Calculated properties

1. Sn2PAs (R3m): hybrid DFT (HSE06) calculated electronic band gap 1.27 eV
2. Sr3TiAl2O9 (P-3m1), (0001) biaxial strain, ε = -0.5%: rSCAN calculated electronic band gap 0.00 eV
3. Sc2PBi (P63/mmc), at 1 GPa: hybrid DFT (HSE06) calculated electronic band gap 0.00 eV
4. CaPb2Br6 (R-3m): r2SCAN+rVV10 calculated electronic band gap 3.03 eV
5. Ba2FeLi (R3m): rVV10+SOC (remark: not the ground state) calculated electronic band gap 0.00 eV
6. BSi2As (I-42d), +1% biaxial strain in (100), no Poisson relaxation: hybrid DFT (HSE06) calculated electronic band gap 0.63 eV
7. YHgO6I (P312): DFT (r2SCAN) calculated electronic band gap 1.94 eV
8. lanthanum sulfide (La2S3) (C2/m): hybrid DFT (HSE06) calculated electronic band gap 3.00 eV; vs experimental value: La2S3 (phase not stated): band gap 2.91 eV